r2SCAN run on Ca2LaGa6 [P-31m], neutral Ca vacancy, 54-atom cell, from the pure elements (remark: doubtful) finished: defect formation energy = 3.49 eV
LDA run on PtNi4Cu4 [I4/mmm], (110) surface, 10.7 Å film finished: E_vac − EF = 4.93 eV
r2SCAN+rVV10 run on ScZrGe [P4/nmm], (001) surface, 15.0 Å slab finished: E_vac − EF = 3.20 eV
HSE06 run on Ba3SiI2 [Fddd], (010) surface, 3.5 Å slab finished: EA = 1.89 eV
PBEsol run on TlNO2 [P3121] finished: stiffness matrix element C33 = 42.45 GPa, stiffness matrix element C44 = 8.81 GPa, Poisson's ratio (Voigt–Reuss–Hill average) = 0.330, vL (polycrystal) = 2.478 km s⁻¹, shear sound speed (polycrystalline) = 1.248 km s⁻¹, Debye temperature from elastic wave velocities = 165.7 K
PET-OMAD-S (machine-learned potential) run on LaCuRhGe2 [I-4m2] finished: K0 = 108 GPa
PBEsol run on WTi3Mo2C6 [C2/m] finished: formation enthalpy = -0.54 eV per atom
PBEsol run on W2MoSi5C8 [R3m] finished: average DOS within approximately ±0.4 eV of the Fermi level = 0.338 states/eV per atom
PBEsol run on PrAlH6 [R-3m], (11-20) surface, 6.3 Å slab finished: film thickness measured between the outermost atomic centers = 5.498 Å, min. internuclear distance = 1.702 Å
r2SCAN+SOC run on PdAu2Ag5 [Pbam], neutral Au on the Pd site, 32-atom host supercell, chemical potentials taken from the elemental phases (remark: doubtful: it includes the strain energy of another functional's geometry) finished: defect formation energy = 0.22 eV
r2SCAN run on Si [P2221], neutral interstitial H, 72-site supercell finished: total magnetic moment per cell = 1 μB, largest local spin magnetic moment μ_spin = 0.155 μB
HSE06 run on Hf3N [P6322], (11-20) surface, 13.8 Å film finished: E_vac − EF = 3.34 eV
r2SCAN run on RbK2LaI6 [R3], neutral vacancy on the I sublattice (site 2 of 2), 30-site supercell finished: average outward breathing displacement of the defect's nearest neighbours = -0.205 Å, max. displacement of host atoms = 0.700 Å
r2SCAN+SOC run on Y5AgIn4 [P4/mmm] finished: average DOS within approximately ±0.2 eV of the Fermi level = 0.608 states/eV per atom
HSE06 run on Ag2HgGeSSe3 [Cm], (010) surface, 12.4 Å slab finished: surface energy per unit area = 0.27 J m-2
PBEsol run on InAsO4 [I41/amd] (remark: without LO-TO splitting) finished: highest Γ-point phonon frequency = 858 1/cm